Computed values

* one adsorbed Ta atom on the bare (100) surface of MgO: r2SCAN+rVV10 (remark: functionals disagree on its spin) nearest-neighbour distance to O at the preferred adsorption site 1.92 Å, vertical distance above the outermost atom of the clean surface, at the minimum-energy site 2.11 Å, Bader charge at the lowest-energy site -0.12 e, absolute value of the Hirshfeld-projected spin moment on the adatom, most stable site 0.96 μB